Calculated properties

Within rev-vdW-DF2//r²SCAN+rVV10, the reaction Ga* + 3 F* + Zn(C2H5)2(g) → Ga vacancy + GaF2(C2H5)(g) + ZnF(C2H5)(g) at a top Ga atom (originally bonded to 5 F) on glassy GaF3 (1.39 nm² supercell) (remark: r2SCAN+rVV10 missed its lab check on which materials etch; one site of one small amorphous model) is found to have an overall reaction energy per atom removed of 1.68 eV.